DFT results

- zinc-blende BP, Mo_B, neutral, 1 unpaired electron: HSE06 (remark: rough, as its electronic state depends on the k-points) d_Mo–P (4 nearest P) 2.23 angstrom